Task: estimate the RPBE result for diffusion of As along the fcc Cu Σ5 (210)[001] symmetric tilt GB (remark: the same calculation in r2SCAN missed its lab check).
Answer: vacancy-mediated migration barrier of substitutional As on Cu sites along [001], as an As–vacancy pair 0.48 eV, As interstitial/interstitialcy migration energy, [001] direction 0.54 eV and As interstitial/interstitialcy migration energy, [12̄0] direction 0.88 eV